Simulation summary

Task: estimate the r2SCAN+rVV10 on r2SCAN geometries result for one impact of a neutral 5 eV Cl atom on initially bare Si(100), with buckled dimers (p(2×2)), after adding 13.5 F per nm² (incident along the normal, aimed at a point 0.1 Å from the highest Si atom, on a line that passes 1.30 Å from F 0.8 Å above the top and 1.50 Å from F 0.6 Å above the top, slab at 0 K) (remark: not checked against measurements; one trajectory, not a mean).
Answer: lasting energy change of the relaxed slab holding the Cl and whatever left it, at rest, relative to the untouched slab and the free projectile -2.38 eV